Calculated properties

With r2SCAN meta-GGA, we obtain for a Zn atom (bonded to 4 O; 2.64 Å from the defect) at interstitial H (charge -1; as a hydroxyl; nearest metals Ga at 2.5 Å, Ga at 2.5 Å, Zn at 2.6 Å, Zn at 3.0 Å and In at 3.3 Å) in amorphous form of InGaZnO4 (remark: not checked against measurements; a learned potential made the glass; it may ionize in a larger cell; metals trap two of the electrons, and in HSE06 such forms are almost never as stable as charge +1; includes a lasting rearrangement of the glass; without the cell's charged background, about 0.2 eV higher per unit of positive charge; with the core hole its sign may differ) an initial-state Zn 1s core-level binding energy shift relative to the Zn average in the defect-free film of -0.41 eV and a Zn 1s binding energy shift in the initial-state approximation, relative to the same atom without the defect of -0.78 eV.